- ordered Ga1.5Al1.5N2As (space group #1), Si replacing N (site 3 of 4), on 1 of 8 sublattice sites: PBE (remark: doubtful) lattice parameter c 8.978 angstrom, mean dopant-site bond length (CN = 4) 2.341 angstrom
- ordered Na0.5Li0.5CrF4 (space group #71): PBEsol (remark: doubtful) lattice parameter c 7.147 angstrom